Calculated properties

Calculations on TaNb2Cr3N6 (No. 157) with SCAN (remark: doubtful: it includes the strain energy of another functional's geometry) yield an energy of mixing from NbCrN2 and TaCrN2 in the P3m1 structure of -4.655 meV/atom.